{"formula": "Hf on In's site with added H near the interface of amorphous Al2O3 on bixbyite In2O3(001)", "case": "3.7 Å into the bixbyite In2O3 from interface 1", "xc": "r²SCAN", "remark": "one site in one model; shallow levels aren't counted", "stable charge across the gap of bixbyite In2O3 [e]": 2}